Calculated properties

compound & symmetry & system & theory & isotropic ¹¹B hyperfine coupling constant [MHz] & ¹¹B anisotropic hyperfine constant b (A∥ = a + 2b) [MHz] & ¹¹B nuclear quadrupole coupling eQV_zz/h [MHz] & spin density integrated over the atom's Voronoi cell [electrons] \\
\hline
boron nitride & F$\bar{4}$3m & B-site Cr (Cr$_\text{B}$), charge -2, spin 5/2, about Td symmetry, nucleus: B with 4 N at 1.55 to 1.57 Å, 4.41 Å from the atom with the most spin, mean of 12 alike & DD-PBE0 on HSE06 geometries & 0.20 & 0.24 & -0.25 & 0.005 \\